formula, symmetry, theory, result
monoclinic Sn₃TeS₆, #5, "r2SCAN+rVV10 with the gap of HSE06, with independent particles", film extinction coefficient at 193 nm 2.14; film n at 193 nm 2.66
orthorhombic In₂Ga₂GeSiAs₄, #44, r2SCAN+rVV10, volume 24.3 Å³ per atom